DFT results

AlSb (space group I-4m2), +1.6% biaxial strain in the (001) plane | HSE06@PBE | calculated widest gap near the Fermi level: 1.545 eV | calculated gap between filled and empty levels: 1.545 eV [measured: unstrained AlSb (F-43m): band gap 1.62 eV (300 K)]
ordered Hf0.5Zr0.5O2(100) slab (space group Pmmn), 7.2-Å-thick slab | PBE | ionization potential: 5.92 eV